Simulation summary

| compound | symmetry | method | result |
|---|---|---|---|
| tetragonal Rb2KNi2F7 | I4/mmm, No. 139 | r2SCAN+U | avg. on-site spring constant k of Rb 53 N/m; avg. on-site spring constant k of K 43 N/m; avg. on-site spring constant k of Ni 224 N/m; avg. on-site spring constant k of F 89 N/m |
| monoclinic Ag2Ru2O7 | C2/m, No. 12 | r²SCAN | avg. on-site spring constant k of Ag 77 N/m; avg. on-site spring constant k of Ru 701 N/m; avg. on-site spring constant k of O 210 N/m |
| Ag5MgSbO6 | P-31c | r²SCAN | avg. on-site spring constant k of Ag 117 N/m; avg. on-site spring constant k of Mg 134 N/m; avg. on-site spring constant k of Sb 489 N/m; avg. on-site spring constant k of O 187 N/m |
| monoclinic YSbS3 | P21/m, No. 11 | r2SCAN+rVV10 | avg. on-site spring constant k of Y 121 N/m; avg. on-site spring constant k of Sb 119 N/m; avg. on-site spring constant k of S 102 N/m |
| SrYCuS3 | Pnma | r²SCAN | avg. on-site spring constant k of Sr 67 N/m; avg. on-site spring constant k of Y 139 N/m; avg. on-site spring constant k of Cu 65 N/m; avg. on-site spring constant k of S 111 N/m |
| orthorhombic Ba2InAlSe5 | Cmc21, No. 36 | r2SCAN+rVV10 | avg. on-site spring constant k of Ba 74 N/m; avg. on-site spring constant k of In 99 N/m; avg. on-site spring constant k of Al 155 N/m; avg. on-site spring constant k of Se 94 N/m |
| Fe2V2O7 | C2/m | r2SCAN+U | avg. on-site spring constant k of Fe 123 N/m; avg. on-site spring constant k of V 668 N/m; avg. on-site spring constant k of O 223 N/m |
| ZrTe3 | P21/m | r2SCAN+rVV10 | avg. on-site spring constant k of Zr 152 N/m; avg. on-site spring constant k of Te 91 N/m |
| monoclinic PbTi2O6 | C2/m, No. 12 | r²SCAN | avg. on-site spring constant k of Pb 251 N/m; avg. on-site spring constant k of Ti 350 N/m; avg. on-site spring constant k of O 201 N/m |
| monoclinic La2Mo3O12 | C2/c, No. 15 | r²SCAN | avg. on-site spring constant k of La 165 N/m; avg. on-site spring constant k of Mo 916 N/m; avg. on-site spring constant k of O 243 N/m |
| rhombohedral Li6TeO6 | R-3, No. 148 | r²SCAN | avg. on-site spring constant k of Li 74 N/m; avg. on-site spring constant k of Te 801 N/m; avg. on-site spring constant k of O 215 N/m |
| MnGeSe3 | P21/m | r2SCAN+rVV10 | avg. on-site spring constant k of Mn 131 N/m; avg. on-site spring constant k of Ge 99 N/m; avg. on-site spring constant k of Se 88 N/m |
| B2 NiGa | - | r²SCAN | avg. on-site spring constant k of Ni 82 N/m; avg. on-site spring constant k of Ga 134 N/m |
| HfTeO5 | C2/c | r²SCAN | avg. on-site spring constant k of Hf 355 N/m; avg. on-site spring constant k of Te 783 N/m; avg. on-site spring constant k of O 260 N/m |
| AgCr(PO4)2 | P-1 | r2SCAN+U | avg. on-site spring constant k of Ag 142 N/m; avg. on-site spring constant k of Cr 428 N/m; avg. on-site spring constant k of P 852 N/m; avg. on-site spring constant k of O 326 N/m |
| TlCu(CO3)(OH) | P63/m | r2SCAN+rVV10 | avg. on-site spring constant k of Tl 51 N/m; avg. on-site spring constant k of Cu 238 N/m; avg. on-site spring constant k of H 284 N/m; avg. on-site spring constant k of C 838 N/m; avg. on-site spring constant k of O 392 N/m |
| trigonal LiInMo3O8 | P3m1, No. 156 | r2SCAN+U | avg. on-site spring constant k of Li 102 N/m; avg. on-site spring constant k of In 232 N/m; avg. on-site spring constant k of Mo 588 N/m; avg. on-site spring constant k of O 244 N/m |
| orthorhombic Mn2HfWO8 | Cmmm, No. 65 | r2SCAN+U | avg. on-site spring constant k of Mn 283 N/m; avg. on-site spring constant k of Hf 358 N/m; avg. on-site spring constant k of W 588 N/m; avg. on-site spring constant k of O 227 N/m |
| Zn2GaCr3Se8 | R-3m | r²SCAN | avg. on-site spring constant k of Zn 88 N/m; avg. on-site spring constant k of Ga 96 N/m; avg. on-site spring constant k of Cr 172 N/m; avg. on-site spring constant k of Se 135 N/m |
| Be2SeS | P-4m2 | r²SCAN | avg. on-site spring constant k of Be 136 N/m; avg. on-site spring constant k of Se 190 N/m; avg. on-site spring constant k of S 179 N/m |
| orthorhombic CoSiO3 | Pbca, No. 61 | r2SCAN+U | avg. on-site spring constant k of Co 181 N/m; avg. on-site spring constant k of Si 716 N/m; avg. on-site spring constant k of O 323 N/m |
| orthorhombic TbCuB5O10 | Ibam, No. 72 | r²SCAN | avg. on-site spring constant k of Tb 244 N/m; avg. on-site spring constant k of Cu 216 N/m; avg. on-site spring constant k of B 601 N/m; avg. on-site spring constant k of O 403 N/m |
| monoclinic LaSe2 | P21/c, No. 14 | r2SCAN+rVV10 | avg. on-site spring constant k of La 108 N/m; avg. on-site spring constant k of Se 91 N/m |
| double perovskite Cs2NaScF6 | - | r²SCAN | avg. on-site spring constant k of Cs 50 N/m; avg. on-site spring constant k of Na 41 N/m; avg. on-site spring constant k of Sc 311 N/m; avg. on-site spring constant k of F 81 N/m |
| Pb2Sb2O7 | Ima2 | r²SCAN | avg. on-site spring constant k of Pb 95 N/m; avg. on-site spring constant k of Sb 520 N/m; avg. on-site spring constant k of O 192 N/m |
| monoclinic Ga2TeSe2 | Cc, No. 9 | r2SCAN+rVV10 | avg. on-site spring constant k of Ga 146 N/m; avg. on-site spring constant k of Te 123 N/m; avg. on-site spring constant k of Se 124 N/m |
| rhombohedral Ba2Mg17 | R-3m, No. 166 | r²SCAN | avg. on-site spring constant k of Ba 50 N/m; avg. on-site spring constant k of Mg 47 N/m |
| orthorhombic Cs2ThF6 | Immm, No. 71 | r²SCAN | avg. on-site spring constant k of Cs 40 N/m; avg. on-site spring constant k of Th 353 N/m; avg. on-site spring constant k of F 77 N/m |
| CaTiTeO6 | P-31c | r²SCAN | avg. on-site spring constant k of Ca 101 N/m; avg. on-site spring constant k of Ti 355 N/m; avg. on-site spring constant k of Te 751 N/m; avg. on-site spring constant k of O 233 N/m |
| tetragonal MgAl2Te4 | I-42m, No. 121 | r2SCAN+rVV10 | avg. on-site spring constant k of Mg 85 N/m; avg. on-site spring constant k of Al 130 N/m; avg. on-site spring constant k of Te 106 N/m |
| Sr3Sc(BO3)3 | R-3 | r²SCAN | avg. on-site spring constant k of Sr 116 N/m; avg. on-site spring constant k of Sc 267 N/m; avg. on-site spring constant k of B 618 N/m; avg. on-site spring constant k of O 301 N/m |
| V3Se4 | C2/m | r²SCAN | avg. on-site spring constant k of V 137 N/m; avg. on-site spring constant k of Se 140 N/m |